First-principles data

DFT-PBEsol gives manganese substituting for vanadium (Mn(V)) (site 3 of 3) in Ti₄V₃C₃N₄ (R3m) (16.7% Mn) a density of states within about 0.4 eV of the Fermi energy of 0.479 states/eV per atom, a spin polarization ratio near the Fermi energy of -4.12 %, a total magnetization of the cell of 2.209 Bohr magnetons and a largest local spin magnetic moment μ_spin of 1.946 Bohr magnetons. DFT-HSE06 predicts that a (110) slab of Mg₂Nb₂O₇ (C2/m) (5.2 Å film) has a VBM depth below vacuum of 8.31 eV.